Computed values

Crystal & Space group & System & Method & Remark & Result \\
\hline
Ba2ZnTe2F2 & P-4m2 & +2.25% shear strain between [001] and [100] & r2SCAN meta-GGA & - & total energy per atom referenced to zero strain 1.305 meV per atom; shear stress component 0.693 GPa \\
NaCd₂InSeS₃ & Cm, no. 8 & - & r2SCAN meta-GGA & - & conduction-band effective mass 0.20 m₀ \\
ordered In₀.₅Al₀.₅P₀.₂₅As₀.₇₅ & P-4m2, no. 115 & - & DFT (PBEsol) & - & enthalpy of formation -0.31 eV/atom \\
HfSeTe & P3m1, no. 156 & - & r²SCAN+D3(BJ) & without LO-TO splitting & highest Γ-point phonon frequency 214 cm-1 \\
Li3YP2 & P-3m1 & - & PET-OMAD-S (machine-learned potential) & without LO-TO splitting & highest Γ-point phonon frequency 478 cm-1 \\
CaCAs₂ & R-3m, no. 166 & - & PET-MAD-S 1.6 (machine-learned potential) & - & Voigt–Reuss–Hill shear modulus 5.07 GPa; E_Hill 14.47 GPa; elastic tensor component C11 34.87 GPa; elastic tensor component C12 23.77 GPa; elastic tensor component C13 29.24 GPa; elastic tensor component C33 91.69 GPa \\
PtIn₄ & Pm-3m, no. 221 & - & r2SCAN meta-GGA & - & electronic density of states near the Fermi level (within about 0.2 eV) 0.525 states/eV per atom; unscreened plasma energy averaged over polarisation directions 5.837 eV; directionally averaged resistivity–mean free path product 12.61 10⁻¹⁶ Ω m² \\
PtTeSe & P3m1, no. 156 & - & HSE06 hybrid DFT & - & computed band gap Eg 0.00 eV \\
ordered Cs₁.₅Rb₀.₅N₃Cl & P4, no. 75 & - & r2SCAN meta-GGA & - & computed minimum direct band gap 4.548 eV \\
Zr₂InN & P6₃/mmc, no. 194 & +2% biaxial strain in the (11-20) plane & r2SCAN meta-GGA & - & volume 18.0 Å³ per atom \\
Ta4CO3 & Pm-3m & - & DFT (PBEsol) & doubtful: the cell and its end members may not have kept one structure & ΔH_mix relative to TaC (Fm-3m) and TaO (Fm-3m) -34.59 meV per atom \\
Li₅Ga₄ & P-3m1, no. 164 & - & HSE06 hybrid DFT & - & computed band gap Eg 0.00 eV \\